Computed values

| crystal | system | functional | remark | result |
|---|---|---|---|---|
| P vacancy with added O near the interface of Al₂O₃ on In-terminated InP(001) | 2.0 Å inside InP from interface 1, the cation-terminated top InP (001) surface capped by Al₂O₃ | HSE06 | one site in one model; includes a wider rearrangement of the stack; not checked against measurements | passivation reaction energy (negative if exothermic) exchanging atoms with O2 molecules (Fermi level at mid-gap of InP) -2.61 eV; passivation reaction energy (negative if exothermic) from H2O, releasing H2 (Fermi level at mid-gap of InP) 0.01 eV |
| Ga dangling bond (backed by two As and one O) with added O near the interface of Al2O3 on cation-terminated In0.5Ga0.5As(001) | 0.4 Å inside In₀.₅Ga₀.₅As from interface 1, the cation-terminated top In₀.₅Ga₀.₅As (001) surface capped by Al₂O₃ | HSE06 | one site in one model; the site was built around H, so may be tight; a lower structure may be missing; the passivant also bonds to other atoms; not checked against measurements | passivation reaction energy (negative if exothermic) exchanging atoms with O2 molecules (Fermi level at mid-gap of In0.5Ga0.5As) -1.87 eV; passivation reaction energy (negative if exothermic) from H2O, releasing H2 (Fermi level at mid-gap of In0.5Ga0.5As) 0.75 eV |